Simulation summary

Task: estimate the GAM result for RuPd2NiGe2 in P-4m2.
Answer: formation energy from the elements -0.33 eV/atom

Task: estimate the PBEsol result for Ir2Si3 in P63/mmc.
Answer: formation energy from the elements -0.58 eV/atom

Task: estimate the BEEF-vdW result for AgAlSTe in Cc.
Answer: formation energy from the elements -0.56 eV/atom

Q: What does rVV10 give for Sc2AsPSe8 in P1?
A: The formation energy from the elements is -0.58 eV/atom.

Q: What does r2SCAN give for Sc6Co2NiPt3 in I4mm (remark: doubtful)?
A: The formation energy from the elements is -0.88 eV/atom.

Task: estimate the LDA result for LaIrSb in I41md (remark: doubtful: it includes the strain energy of another functional's geometry).
Answer: formation energy from the elements -0.80 eV/atom

Task: estimate the r2SCAN result for BaMoRuAs2 in I-4m2.
Answer: formation energy from the elements -0.63 eV/atom

Q: What does HSE06 give for SrIn2P2 in R-3m (remark: doubtful: it includes the strain energy of another functional's geometry)?
A: The formation energy from the elements is -0.70 eV/atom.

Q: What does r²SCAN+D3(BJ) give for HgAl4As4S in R3m?
A: The formation energy from the elements is -0.58 eV/atom.

Q: What does PET-MAD-S 1.6 (machine-learned potential) give for CaZn4Se4Te in Imm2?
A: The formation energy from the elements is -1.00 eV/atom.

Q: What does SevenNet-l3i5 (machine-learned potential) give for CuGaSn in F-43m?
A: The formation energy from the elements is -0.01 eV/atom.

Q: What does mBEEF give for TiZrB4 in P6/mmm?
A: The formation energy from the elements is -1.02 eV/atom.